Computed values

## dried amorphous SiO2, with strained, exposed Si and 1.4 free OH per nm², reaction O-H* + Hf(MeCp)2Me(OMe) → O-Hf(MeCp)2Me* + MeOH (Hf(MeCp)2Me(OMe) = methoxo(methyl)bis(methylcyclopentadienyl)hafnium), 1.45 nm² cell
ωB97M-V//r²SCAN+rVV10 results
remark: not checked against measurements; one patch of a glass that a learned potential made; the slab has a lower form
overall energy change of reaction from isolated reactants to isolated products: -1.03 eV

## amorphous HfO₂ with 6.7 OH/nm², reaction O-H* + Mo(NtBu)2(NMe2)2 → O-Mo(NtBu)(NHtBu)(NMe2)2* (Mo(NtBu)2(NMe2)2 = bis(tert-butylimido)bis(dimethylamido)molybdenum), 2.39 nm² surface unit cell
HSE06-D3(BJ)//r²SCAN+rVV10 results
remark: not checked against measurements; one patch of a glass that a learned potential made
reaction energy before product desorption, relative to the separated reactants: -1.94 eV

## O-terminated TiN(111) with 1 ML O on the sites of the next N layer and H on 1/3 of the O atoms, reaction O-H* + CoCp(CO)2 → O-Co(CO)2* + CpH (CoCp(CO)2 = dicarbonyl(cyclopentadienyl)cobalt), 0.93 nm² surface unit cell
r²SCAN+rVV10 results
remark: not checked against measurements
overall energy change of reaction from isolated reactants to isolated products: 0.67 eV